monoclinic TiZrHfS2Se4 in #8 by HSE06+D3(BJ) (remark: doubtful: it includes the strain energy of another functional's geometry) -> mixing energy relative to Hf2TiS2Se4 and Zr2TiS2Se4 in the C2/m structure 0.187 meV atom⁻¹
rhombohedral LaFBrI in #160 by PET-MAD-S 1.6+D3(BJ) (machine-learned potential) -> modulus of rigidity (Hill average) 13.55 GPa, E_VRH 34.74 GPa, C11 83.69 GPa, C12 36.42 GPa, C13 7.56 GPa, C33 24.56 GPa